Calculated properties

Ni5Pt4 in I4/mmm; r2SCAN; local magnetic moment on Pt: 0.34 μB
C₄H₂Cl₂N₂ in P2₁/c; r2SCAN+rVV10; calculated bandgap: 3.91 eV
AgTbCeS₄ in Imma; r2SCAN+rVV10; ΔE(VB1–VB2): 0.00 eV
Np₂MgK₂Se₆ in C2/m; r2SCAN+rVV10; hole effective mass along a: 2.7 mₑ; hole effective mass along the b axis: 2.7 mₑ
Pd25Ge9 in P-3; r2SCAN; mean Pd Bader volume: 15.7 Å3; mean Ge Bader volume: 12.7 Å3
Sr3Ni2Zn2As4 in P-3m1; r2SCAN; magnetic polarization J: 0.026 T; electron spin polarisation at ε_F: -58 %
PdRhCa₃ in Fmmm; r2SCAN; mean Ca Bader volume: 15.5 Å3; mean Rh Bader volume: 36.1 Å3; mean Pd Bader volume: 38.0 Å3
PuRb₂Br₂Cl₄ in C2/m; r2SCAN+U; calculated smallest direct gap: 1.54 eV; calculated band gap including spin-orbit coupling: 1.43 eV
NbIr3Ga2 in P4/mmm; r2SCAN; mean Nb Bader volume: 12.8 Å3; mean Ir Bader volume: 18.3 Å3; mean Ga Bader volume: 9.6 Å3
RhTi₄C₂Se in P6̄m2; r2SCAN; ε_2^inter(3 eV): 18; ε_2^inter(5 eV): 11
MgLa₅ in P4/mmm; r2SCAN; atomic volume: 36.4 Å³/atom
double perovskite PtZnLa₂O₆; r2SCAN; modulus of elasticity in shear: 54.6 GPa; elastic modulus: 148 GPa; Poisson coefficient: 0.35; theoretical density: 8.34 g/cc; bulk modulus: 163 GPa; A_U: 0.35
La₂TeO₅ in P2₁/c; r2SCAN; ΔH_f: -2.75 eV/atom
VInSe₂ in Cm; HSE06; calculated bandgap: 0.41 eV
Ta₂Ca₃Na₂O₉ in R32; r2SCAN; C11: 111 GPa; C12: 22.7 GPa; C13: 42.7 GPa; C33: 262 GPa; C44: 37.5 GPa; C14: -5.3 GPa
Cu₂GeSe₃ in Cmc2₁; r2SCAN shifted to the HSE06 gap; refractive index n (λ → ∞): 3.46; optical dielectric constant: 12.0; refractive index n (λ = 589 nm): 3.22; long-wavelength refractive-index anisotropy: 0.182; birefringence Δn at 589 nm: 0.128; threshold energy for direct absorption of 1 per micrometer: 0.79 eV; vs experimental value: Cu2GeSe3 (Imm2): electronic permittivity 12.6 (298 K, infrared reflectivity)
YCo3H2 in R-3m; r2SCAN; magnetic moment: 0.60 μB/atom
AgRhBa₃ in P2₁/m; r2SCAN; Re ε_r at 633 nm wavelength: 2.2; ε″(633 nm): 12
Sc₈CN₃ in R3̄m; r2SCAN; bandwidth of hyperbolic dispersion: 0.03 eV; mean imaginary part of the interband dielectric function from 800 to 2500 nm: 16
Nd2O2Te in I4/mmm; r2SCAN; 5d orbital population per Nd atom (occupied states): 1.4; barycentre of the filled part of the Nd 5d band referenced to the valence band edge E_v: -3.57 eV; 2p orbital population per O atom (occupied states): 4.8; barycentre of the filled part of the O 2p band referenced to the valence band edge E_v: -3.51 eV; 5s orbital population per Te atom (occupied states): 1.7; barycentre of the filled part of the Te 5s band referenced to the valence band edge E_v: -10.17 eV
SnPd₂Mg in P4/mmm, 119Sn Mössbauer spectroscopy; r2SCAN; Sn isomer shift δ (vs. CaSnO₃ or SnO₂): 1.49 mm/s; Mössbauer quadrupole splitting of tin: -0.68 mm/s; electric field gradient V_zz at Sn: 8.24 ×10²¹ V/m²; Sn quadrupolar asymmetry parameter η_Q: 0.00
Al₇Au₂Mg₃ in R3̄m; r2SCAN; mean Mg Bader volume: 7.2 Å3; mean Au Bader volume: 32.1 Å3; mean Al Bader volume: 19.0 Å3
C₉H₄N₃OSTl in P2₁/c; r2SCAN+rVV10; Bader partial charge averaged over Tl sites: 0.82 e; Bader partial charge averaged over C sites: 0.26 e; Bader partial charge averaged over O sites: -0.65 e; Bader partial charge averaged over N sites: -0.99 e; Bader partial charge averaged over H sites: 0.06 e; Bader partial charge averaged over S sites: 0.22 e
C₄H₉NOS₂ in P1̄; r2SCAN+rVV10; electric field gradient V_zz at O: 22.3 ×10²¹ V/m²; O quadrupolar asymmetry parameter η_Q: 0.85; unsigned quadrupole coupling constant (QCC) of O: 13.8 MHz; highest-frequency O NQR line: 3.74 MHz; electric field gradient V_zz at N: -13.0 ×10²¹ V/m²; N quadrupolar asymmetry parameter η_Q: 0.69
Al₃PtSr in Pnma; r2SCAN; L* (CIELAB colour): 76; colour parameter a*: 0.00; CIE 1976 b* coordinate: 2; CIELAB chroma C*: 2
FeMoTa₂ in Fm3̄m; r2SCAN; Fermi-level DOS including spin-orbit effects: 0.38 per eV per atom
In₄ZnAg₃La₂ in P4̄m2; r2SCAN; ε_2^inter(0.5 eV): 53; ε_2^inter(0.75 eV): 37; ε_2^inter(1 eV): 25; ε_2^inter(1.25 eV): 20; ε_2^inter(1.5 eV): 19; ε_2^inter(2 eV): 14
Sn₄Pd₁₅Mn in P4/mmm; r2SCAN; absolute local spin moment on Mn including SOC: 4.21 μB; net spin moment μ_S from a spin-orbit calculation: 4.66 μB per formula unit
Mn₃CrV₂ in P4/mmm; r2SCAN; electric field gradient V_zz at V: 0.69 ×10²¹ V/m²; V quadrupolar asymmetry parameter η_Q: 0.00; unsigned quadrupole coupling constant (QCC) of V: 0.867 MHz; highest-frequency V NQR line: 0.186 MHz; electric field gradient V_zz at Cr: -1.83 ×10²¹ V/m²; Cr quadrupolar asymmetry parameter η_Q: 0.00
Al₄Ga₄La₃ in Immm; r2SCAN; Re ε_r at 633 nm wavelength: 1.6; ε″(633 nm): 25
AgCd2GaSe4 in I-42m; r2SCAN+rVV10 shifted to the HSE06 gap; refractive index n (λ → ∞): 2.57; optical dielectric constant: 6.62; refractive index n (λ = 589 nm): 2.80; long-wavelength refractive-index anisotropy: 0.025; birefringence Δn at 589 nm: 0.094; threshold energy for direct absorption of 1 per micrometer: 1.56 eV
Al₃CrZr₂ in P6₃/mmc; r2SCAN; 4d orbital population per Zr atom (occupied states): 3.1; band center ε_4d − E_F of occupied Zr states: -1.82 eV; 3d orbital population per Cr atom (occupied states): 5.0; band center ε_3d − E_F of occupied Cr states: -2.26 eV; 3p orbital population per Al atom (occupied states): 2.4; band center ε_3p − E_F of occupied Al states: -3.28 eV